Simulation summary

According to r²SCAN, Ti in an interstitial position in 4H-SiC [P63mc, No. 186] (N↑ − N↓ equivalent to 2 μB at q = +2 and 3 μB at q = +1) (remark: such values missed their lab check) has a PL band width W(0 K) for electron capture by the +2 state of 0.35 eV and a full width at half maximum of the emission band at 0 K for hole capture at charge +1 of 0.39 eV.
At the r²SCAN level, the asymmetric 42° grain boundary (0 0 -1)/(0 2 -3) in FeB-type TiSi shows an area-normalised excess volume of 0.07 Å, a d_min(Si-Si) of 2.30 Å, a shortest silicon-titanium distance of 2.40 Å and a d_min(Ti-Ti) of 2.72 Å.
According to ωB97X-D3(BJ), the gas-phase reaction Al(CH3)3 + Si(NH2)4 → Al(CH3)2(NH2) + Si(CH3)(NH2)3 (second reactant: a molecular model of an amino group; surface modeled: silicon nitride) has a 298 K reaction entropy at 1 bar of 15.2 J/(mol K) and a reaction zero-point energy change ΔE_ZPE of 1.3 kJ/mol.
At the r²SCAN level, an unsupported (111) film with a thickness of 1.1 nm, made of cubic Rh [Fm-3m, No. 225] (5-atomic-layer slab, ordered Cl adsorption on the top side at 8 × 10¹⁴ atoms/cm², conduction along [10-1] at 300 K, site-projected within atomic spheres) (remark: the adsorbed atoms are so close that they probably repel and overlap) shows a relative contribution of adsorbed chlorine to the ballistic conductance of 1.6 %, a proportion of the total ballistic conductance G_bal in atomic plane 1, counting from the top of 18.7 %, a proportion of the total ballistic conductance G_bal in atomic plane 2, counting from the top of 19.2 %, a proportion of the total ballistic conductance G_bal in atomic plane 3, counting from the top of 16.9 %, a proportion of the total ballistic conductance G_bal in atomic plane 4, counting from the top of 20.3 % and a proportion of the total ballistic conductance G_bal in atomic plane 5, counting from the top of 23.3 %.
According to GGA-PBEsol, Ni_6 cluster on α-cristobalite SiO2(101) functionalized with F at 4.9 per nm² (minimum-energy configuration found, non-reacted with the surface) (remark: the same calculation in r2SCAN+rVV10 missed its lab check; an atom lies within the surface; includes the cost of raising sunken adatoms to the surface; rests on an intact structure that is metastable against reacting with the surface; the program warned about an electronic state) has a single-atom removal energy, referenced to an isolated adatom on the surface of 1.88 eV.
At the a collision-limit estimate on PBE0-D3(BJ) level, the gas-phase reaction Al(SiH3)3 → Al(SiH3)2 + SiH3 (remark: not checked against measurements) shows a common logarithm of an upper bound on the high-pressure-limit rate constant in s⁻¹ at 200 °C of -12.8, a common logarithm of an upper bound on the high-pressure-limit rate constant in s⁻¹ at 300 °C of -7.5 and a common logarithm of an upper bound on the high-pressure-limit rate constant in s⁻¹ at 400 °C of -3.9.
According to r²SCAN, interstitial hydrogen at the coincidence interface joining the (110) face of tetragonal MoSi2 to the nitrogen-terminated (0001) face of TaN in the WC structure (1 solute per 0.71 nm², 4:9 surface unit cell match, twist angle 0.1°, TaN strain 2.8% and 2.5%) (remark: not checked against measurements; an idealized interface, with no sites tried inside the TaN; the host has moments that may be an artifact; the fracture surfaces are metastable) has a fracture-surface segregation energy of an interstitial solute relative to bulk MoSi2, solute on the MoSi2 side (negative if bound) of -1.85 eV.
According to r²SCAN+rVV10, one Kr atom in non-crystalline SiOCN with 11 atom % H (represented by Si40O40N18C10H14) (at rest in the lowest-energy site of one cell, centered 2.87 Å from the nearest atom of the pristine glass, shortest contact Kr–H 2.81 Å) (remark: the glass is a bond-switching model) has a net atomic charge on Kr (Bader) of 0.00 e, a maximum atomic displacement of the glass of 0.20 Å and a glass strain energy of 0.00 eV.